{"compound": "K2MgS2", "space_group": "Ibam", "method": "r2SCAN+rVV10", "mean Bader charge on potassium atoms [e]": 0.81, "mean Bader charge on magnesium atoms [e]": 1.65, "mean Bader charge on sulfur atoms [e]": -1.63}